Simulation summary

orthorhombic Ca2Nb2O7 (calcium pyroniobate) (Cmcm) by TASK → calculated TASK lowest direct band gap minus fundamental band gap 0.03 eV
tetragonal Be1 Li2 S4 Si1 (I-4) by TASK → calculated TASK lowest direct band gap minus fundamental band gap 0.00 eV
orthorhombic Cs1 La2 Li1 S4 (Cmcm) by TASK → calculated TASK lowest direct band gap minus fundamental band gap 0.03 eV